First-principles data

## Mo₆S₈Sb [#148], structure optimized with r2SCAN
LAK + Boltzmann transport with a constant mean free path results
remark: the same calculation in r2SCAN missed its lab check; so anisotropic that a polycrystal's value can lie far from the mean
295 K Hall concentration (unsigned, from the mean Hall coefficient): 0.747 ×10²² cm⁻³
μH/λ at 295 K (mean free path λ in nm): 1.90 cm² V⁻¹ s⁻¹

## PdSnY [#62], DFT-r2SCAN optimised structure, b0 < a0 < c0
PBEsol + Boltzmann transport with a constant mean free path results
remark: the same calculation in r2SCAN missed its lab check
295 K Hall concentration (unsigned, from the mean Hall coefficient): 2.09 ×10²² cm⁻³
μH/λ at 295 K (mean free path λ in nm): 1.60 cm² V⁻¹ s⁻¹

## ZrRhSn [P-62m], r2SCAN structure
r²SCAN + Boltzmann transport with a constant mean free path results
remark: this method missed its lab check; so anisotropic that a polycrystal's value can lie far from the mean
295 K Hall concentration (unsigned, from the mean Hall coefficient): 0.280 ×10²² cm⁻³
μH/λ at 295 K (mean free path λ in nm): 6.39 cm² V⁻¹ s⁻¹

## CaCd₂ [#74], relaxed using the r2SCAN functional, a the shortest axis and c the longest
LAK + Boltzmann transport with a constant mean free path results
remark: the same calculation in r2SCAN missed its lab check
295 K Hall concentration (unsigned, from the mean Hall coefficient): 50.0 ×10²² cm⁻³
μH/λ at 295 K (mean free path λ in nm): 0.0844 cm² V⁻¹ s⁻¹

## B₂NbNi [#62], DFT-r2SCAN optimised structure, b0 < a0 < c0
r²SCAN + Boltzmann transport with a constant mean free path results
remark: this method missed its lab check; the bands' parts of the mean Hall coefficient nearly cancel, so unequal scattering could change even its sign; so anisotropic that a polycrystal's value can lie far from the mean
295 K Hall concentration (unsigned, from the mean Hall coefficient): 3.36 ×10²² cm⁻³
μH/λ at 295 K (mean free path λ in nm): 0.835 cm² V⁻¹ s⁻¹

## TaRu [P4/mmm], r2SCAN structure
HSE06 + Boltzmann transport with a constant mean free path results
remark: the same calculation in r2SCAN missed its lab check; the lattice has imaginary phonons at 295 K in one or more functionals; the mean Hall coefficient's sign depends on the scattering that is assumed
295 K Hall concentration (unsigned, from the mean Hall coefficient): 9.10 ×10²² cm⁻³
μH/λ at 295 K (mean free path λ in nm): 1.06 cm² V⁻¹ s⁻¹

## Al₂LiPd [#225], structure optimized with r2SCAN
r²SCAN with spin–orbit coupling + Boltzmann transport with a constant mean free path results
remark: the same calculation in r2SCAN missed its lab check
295 K Hall concentration (unsigned, from the mean Hall coefficient): 2.68 ×10²² cm⁻³
μH/λ at 295 K (mean free path λ in nm): 2.14 cm² V⁻¹ s⁻¹

## hafnium diantimonide (HfSb₂) [#129], structure optimized with r2SCAN
PBEsol + Boltzmann transport with a constant mean free path results
remark: the same calculation in r2SCAN missed its lab check; may not be converged; so anisotropic that a polycrystal's value can lie far from the mean
295 K Hall concentration (unsigned, from the mean Hall coefficient): 2.12 ×10²² cm⁻³
μH/λ at 295 K (mean free path λ in nm): 1.59 cm² V⁻¹ s⁻¹

## Nb₂Se [#12], r2SCAN-relaxed structure, b < c < a
HSE06 + Boltzmann transport with a constant mean free path results
remark: the same calculation in r2SCAN missed its lab check
295 K Hall concentration (unsigned, from the mean Hall coefficient): 0.863 ×10²² cm⁻³
μH/λ at 295 K (mean free path λ in nm): 2.79 cm² V⁻¹ s⁻¹

## Ba₃Bi₄Li₄ [#71], relaxed using the r2SCAN functional, a the shortest axis and c the longest
HSE06 + Boltzmann transport with a constant mean free path results
remark: the same calculation in r2SCAN missed its lab check; without dispersion, so weakly bound layers or chains may lie too far apart; its Fermi surface is small, so slight doping could change this greatly; so anisotropic that a polycrystal's value can lie far from the mean; numerically unsure, as it hardly conducts in one direction
295 K Hall concentration (unsigned, from the mean Hall coefficient): 0.0479 ×10²² cm⁻³

## AuSc [#221], structure optimized with r2SCAN
r²SCAN with spin–orbit coupling + Boltzmann transport with a constant mean free path results
remark: the same calculation in r2SCAN missed its lab check; the lattice has imaginary phonons at 295 K in one or more functionals
295 K Hall concentration (unsigned, from the mean Hall coefficient): 12.1 ×10²² cm⁻³
μH/λ at 295 K (mean free path λ in nm): 0.505 cm² V⁻¹ s⁻¹

## Li2In [Cmcm], r2SCAN structure, axes c < a < b
PBEsol + Boltzmann transport with a constant mean free path results
remark: the same calculation in r2SCAN missed its lab check
295 K Hall concentration (unsigned, from the mean Hall coefficient): 2.48 ×10²² cm⁻³
μH/λ at 295 K (mean free path λ in nm): 1.64 cm² V⁻¹ s⁻¹